First-principles data

AgLaSe2 [P2/m, monoclinic] by LDA (remark: doubtful: it includes the strain energy of another functional's geometry) → E_form -1.21 eV atom⁻¹
Ca4NBiTe [Cmcm] by PBEsol → E_form -1.24 eV atom⁻¹
Li2ScBiTe4 [P2/m] by PBEsol → E_form -0.84 eV atom⁻¹
ordered MgGe0.5Si0.5N2 [I-4, tetragonal] by RPA@r2SCAN → E_form -0.98 eV atom⁻¹
AuZn2Y2Ca [I4mm, tetragonal] by optB86b-vdW (remark: doubtful: it includes the strain energy of another functional's geometry) → E_form -0.53 eV atom⁻¹
ordered CsYS1.5Te0.5 [P3m1, trigonal] by MACE-MPA-0 (machine-learned potential) → E_form -1.71 eV atom⁻¹
CrTa2Ti [P4/mmm, tetragonal] by PBEsol → E_form 0.05 eV atom⁻¹
AlAuTi [P-6m2, hexagonal] by r²SCAN → E_form -0.51 eV atom⁻¹
PtK2P2 [Cmcm, orthorhombic] by PBEsol → E_form -0.53 eV atom⁻¹
RbKAu2SeS [Amm2] by SCAN+rVV10 → E_form -0.88 eV atom⁻¹
Pd2Te2SeS [Pm] by MS1 → E_form -0.32 eV atom⁻¹
Al3CuNbTa [R3m, rhombohedral] by r²SCAN → E_form -0.46 eV atom⁻¹
PdRh2Mg6 [P-3m1, trigonal] by HSE06 (remark: doubtful: it includes the strain energy of another functional's geometry) → E_form -0.54 eV atom⁻¹
Cu2LiPSe4 [I-42m, tetragonal] by WC → E_form -0.35 eV atom⁻¹
ScLiSe2 [P-3m1] by MACE-MPA-0+D3(BJ) (machine-learned potential) → E_form -1.67 eV atom⁻¹
WHfGe2Si2 [P4mm, tetragonal] by MS-PBEl → E_form -0.23 eV atom⁻¹
Sn5Si2C [Cmm2, orthorhombic] by PBEsol → E_form 0.37 eV atom⁻¹
SnPb4S4Se [R-3m, rhombohedral] by GAM → E_form -0.41 eV atom⁻¹
ordered In0.25Ga0.5Al0.25Sb0.25P0.75 [Pm, monoclinic] by PET-OMAD-S (machine-learned potential) → E_form -0.29 eV atom⁻¹
TiZn3 [P63/mmc] by BLYP (remark: doubtful: it includes the strain energy of another functional's geometry) → E_form -0.20 eV atom⁻¹
HgZr2ScN [P4/mmm, tetragonal] by r²SCAN → E_form -1.06 eV atom⁻¹
Cu5Ga [Cmmm] by r²SCAN → E_form -0.07 eV atom⁻¹
Nb3TiC2N2 [Pmm2] by r²SCAN → E_form -1.08 eV atom⁻¹
NbCrBa2SO5 [I4mm, tetragonal] by WC (remark: not the ground state; doubtful: it includes the strain energy of another functional's geometry) → E_form -2.57 eV atom⁻¹